DFT results

Task: estimate the r²SCAN+rVV10 result for a slab model of the monoclinic ZrO<sub>2</sub> (111) surface (P21/c, free-standing, 5 cation layers) (bare) (remark: not checked against measurements).
Answer: separation of cation layers 1 and 2 (layer 1 outermost, mean of the two faces) 2.832 Å and separation of cation layers 2 and 3 (layer 1 outermost, mean of the two faces) 2.846 Å

Q: What does r²SCAN+rVV10 give for a (010)-oriented freestanding β-Ga<sub>2</sub>O<sub>3</sub> (C2/m) film 10 cation layers thick (indexed on a 12.2 × 3.0 × 5.8 Å cell, with 2 NH3 taken up on each face per 69 Å² cell) (remark: not checked against measurements)?
A: The separation of cation layers 1 and 2 (layer 1 outermost, mean of the two faces) is 1.329 Å, the separation of cation layers 2 and 3 (layer 1 outermost, mean of the two faces) is 1.644 Å, the separation of cation layers 3 and 4 (layer 1 outermost, mean of the two faces) is 1.473 Å, the separation of cation layers 4 and 5 (layer 1 outermost, mean of the two faces) is 1.554 Å and the separation of cation layers 5 and 6 (layer 1 outermost, mean of the two faces) is 1.495 Å.